Compound & Space group & lab value & Functional & Result \\
\hline
RuAsSe & P21/c & density 8.11 g/cm³ (arsenopyrite type, 298 K, X-ray density) & r²SCAN & D$_{calc}$ 7.99 g/cm3; decomposition energy (negative if stable) 59 meV atom⁻¹; energy of cohesion 4.38 eV/atom \\
YGaN$_2$ & Pna2$_1$ & - & r²SCAN & D$_{calc}$ 5.41 g/cm3; decomposition energy (negative if stable) 181 meV atom⁻¹; energy of cohesion 5.26 eV/atom \\
PdSnSe$_2$ & Pbcm & - & r²SCAN & D$_{calc}$ 6.99 g/cm3; decomposition energy (negative if stable) 83 meV atom⁻¹; energy of cohesion 3.47 eV/atom; DOS at E$_F$ 0.35 per eV per atom \\
ZnBeTe2 & P-4m2 & - & r2SCAN+rVV10 & D$_{calc}$ 5.41 g/cm3; decomposition energy (negative if stable) 18 meV atom⁻¹; energy of cohesion 3.11 eV/atom \\